crystal, space group, system, theory, remark, result
Zn₃MgSe₄, #215, "Ti interstitial, ordered compound, μ_i set to the pure elements", HSE06 hybrid DFT, a lower state may be missing; a hybrid suits this metal reservoir poorly; not checked against measurements, formation energy with Fermi level in mid gap 0.48 eV; most stable charge with Fermi level in mid gap 2 e; formation energy with Fermi level at valence band top (charge +3) -2.40 eV; formation energy with Fermi level at valence band top (charge +2) -2.15 eV; formation energy with Fermi level at valence band top (charge +1) -0.40 eV
Zn₇MgSe₈, #216, "Er substitutional on Zn, ordered alloy, Wyckoff 4b, NN: 4 Se, d_avg = 2.47 Å, Δμ_i = 0 vs. pure elements", rev-vdW-DF2 with HSE06 band edges, the guest's 4f shell is frozen; not checked against measurements, formation energy with Fermi level in mid gap -1.58 eV; most stable charge with Fermi level in mid gap 1 e
Al₈SbAs₇, #216, "Ge substitutional on Sb, ordered compound, μ_i set to the pure elements", rev-vdW-DF2 with HSE06 band edges, not checked against measurements, formation energy with Fermi level in mid gap 0.56 eV; most stable charge with Fermi level in mid gap -1 e
Al₇ScN₈, #8, "Au interstitial, ordered compound, μ_i set to the pure elements", HSE06 hybrid DFT, a lower state may be missing; not checked against measurements, formation energy with Fermi level in mid gap 5.75 eV; most stable charge with Fermi level in mid gap 1 e; formation energy with Fermi level at valence band top (charge +3) 2.81 eV; formation energy with Fermi level at valence band top (charge +1) 3.08 eV; formation energy with Fermi level at valence band top (charge -1) 10.96 eV; formation energy with Fermi level at valence band top (charge -2) 16.02 eV
rhombohedral Bi₂Te₃, #166, "H substitutional on Te, at the 6c position surrounded by 3 Bi and 2 Te atoms at 3.36 Å on average, taking μ from the elemental phases", r²SCAN+rVV10 with HSE06 band edges, not checked against measurements, formation energy with Fermi level in mid gap 1.82 eV; most stable charge with Fermi level in mid gap 1 e
zircon (ZrSiO₄), -, "C interstitial, using elemental reference phases for the atomic chemical potentials", r²SCAN with HSE06 band edges, a lower state may be missing; not checked against measurements, formation energy with Fermi level in mid gap 6.75 eV; most stable charge with Fermi level in mid gap 0.00 e
Al₃InAs₄, #215, "Na substitutional on Al, ordered compound, μ_i set to the pure elements", HSE06 hybrid DFT, not checked against measurements, formation energy with Fermi level in mid gap 2.23 eV; most stable charge with Fermi level in mid gap -2 e; formation energy with Fermi level at valence band top (charge 0) 3.03 eV; formation energy with Fermi level at valence band top (charge -2) 4.38 eV
Ge₄Se₃S, #2, "Cd substitutional on Ge, ordered alloy, site 2i, nearest neighbors S ×1 and Se ×2, mean distance 2.53 Å, μ set to pure-element values", r²SCAN+rVV10 with HSE06 band edges, not checked against measurements, formation energy with Fermi level in mid gap -0.44 eV; most stable charge with Fermi level in mid gap 0.00 e
Al₄Sb₃As, #215, "Na substitutional on Al, ordered compound, μ_i set to the pure elements", rev-vdW-DF2 with HSE06 band edges, not checked against measurements, formation energy with Fermi level in mid gap 1.81 eV; most stable charge with Fermi level in mid gap -1 e
orthorhombic Sb₂Se₃, -, "Br substitutional on Se, 4c site, 3 antimony neighbours, average distance 2.76 Å, chemical potentials fixed at the pure-element values", rev-vdW-DF2 with HSE06 band edges, a lower state may be missing; not checked against measurements, formation energy with Fermi level in mid gap -0.40 eV; most stable charge with Fermi level in mid gap 1 e
Si₂CN₄, #41, "Rh substitutional on Si, using elemental reference phases for the atomic chemical potentials", rev-vdW-DF2 with HSE06 band edges, not checked against measurements, formation energy with Fermi level in mid gap 6.17 eV; most stable charge with Fermi level in mid gap -1 e
Al₂MgO₄ spinel, -, "Ti substitutional on Mg, using elemental reference phases for the atomic chemical potentials", r²SCAN with HSE06 band edges, not checked against measurements, formation energy with Fermi level in mid gap 0.25 eV; most stable charge with Fermi level in mid gap 2 e